Computed values

1. BaAg2SnSeS3 (No. 1): r2SCAN+rVV10 heat of formation -0.91 eV per atom
2. BaTiV2O8 (No. 164), conduction electrons: HSE06+SOC Seebeck coefficient at 300 K and a carrier concentration of 1e+18 cm⁻³ -588 uV/K, Seebeck coefficient at 300 K and a carrier concentration of 1e+19 cm⁻³ -392 uV/K, Seebeck coefficient at 300 K and a carrier concentration of 1e+20 cm⁻³ -208 uV/K, Seebeck coefficient at 300 K and a carrier concentration of 1e+21 cm⁻³ -71 uV/K
3. Zn2NF (No. 33): DFT (r2SCAN) n_a 1.850, refractive index for polarisation parallel to the b-axis 1.807, n_c 1.860
4. ZnInAlTeSe3 (P1), holes: HSE06+SOC peak τ-scaled power factor σS²/τ at 300 K 9.5 ×10¹⁰ W/(m K² s), peak τ-scaled power factor σS²/τ at 600 K 29 ×10¹⁰ W/(m K² s), peak τ-scaled power factor σS²/τ at 900 K 47 ×10¹⁰ W/(m K² s)
5. sillenite Bi12TiO20: DFT (r2SCAN) largest component of the Pockels tensor 5.48 pm/V, max. electro-optic FOM (n³r) 74.8 pm/V, maximum n³r/ε with ε along the applied field 1.80 pm/V, refractive index (RI) 2.389 [observed: refractive index 2.7 (single crystal)]
6. CaP3 (No. 2): DFT (r2SCAN) phonon band center 253 1/cm, Debye temperature from the mean lattice vibrational frequency 485 K, widest phononic band gap 54 1/cm, zero-point energy (ZPE) 47.0 meV per atom, specific heat c_v at 298 K 0.651 kJ/(kg K)
7. Ca4BiSbS (No. 107), valence-band holes: r2SCAN+SOC (remark: The undoped crystal's own electrons and holes change the coefficient by 10 μV/K or more up to 10¹⁸ per cm³ at 900 K, and the second set's often at heavier doping and lower temperature too. Those values hang on the gap, and on giving electrons and holes the same relaxation time. r2SCAN usually makes a gap too narrow. HSE06 gives these bands a gap of 1.03 eV) Seebeck coefficient at 900 K and a carrier concentration of 1e+18 cm⁻³ 467 uV/K, Seebeck coefficient at 900 K and a carrier concentration of 1e+19 cm⁻³ 348 uV/K, Seebeck coefficient at 900 K and a carrier concentration of 1e+20 cm⁻³ 178 uV/K, Seebeck coefficient at 900 K and a carrier concentration of 1e+21 cm⁻³ 58 uV/K
8. CuAlTeS (I212121), holes: HSE06+SOC Seebeck coefficient at 600 K and a carrier concentration of 1e+18 cm⁻³ 661 uV/K, Seebeck coefficient at 600 K and a carrier concentration of 1e+19 cm⁻³ 467 uV/K, Seebeck coefficient at 600 K and a carrier concentration of 1e+20 cm⁻³ 297 uV/K, Seebeck coefficient at 600 K and a carrier concentration of 1e+21 cm⁻³ 152 uV/K